yttrium orthoaluminate (YAlO3) (space group No. 62), substitutional tungsten on the aluminum site, on 1 of 8 sublattice sites
functional: GGA-PBEsol
net spin moment of the cell: 3 μB

Cd4HgS3Se2 (space group Cm), Cu substituting for Cd (next to 4 Se), 1 in 12
functional: r²SCAN
remark: doubtful: the moment doesn't fit the electron count, so bands are partly filled on this k-mesh
net spin moment of the cell: 0.562 μB
largest spin moment on one atom: 0.196 μB

InMoNb14 (space group No. 123), substitutional vanadium on the niobium site (site 2 of 5), on 1 of 28 sublattice sites
functional: PET-MAD-S 1.6 (machine-learned potential)
substitution energy: 0.31 eV

CrMo4V8 (001) (space group No. 12), 9.1 Å thick layer
functional: HSE03
computed band gap: 0.00 eV

Mo3N2 (space group C2/c), neutral Mo vacancy, 30-atom cell
functional: GGA-PBEsol
density of states within about 0.4 eV of the Fermi level: 0.574 states/eV per atom

CaSr4Te5 (110) (space group No. 139), 9.8 Å thick layer
functional: GGA-PBEsol
computed smallest direct gap: 1.742 eV

Ge2Pd3Pt3Si (space group No. 174)
functional: SevenNet-l3i5 (machine-learned potential)
energy of formation: -0.57 eV/atom

Co5Ga2Mn (100) (space group No. 139), 8.0 Å thick layer
functional: GGA-PBEsol
work function: 4.81 eV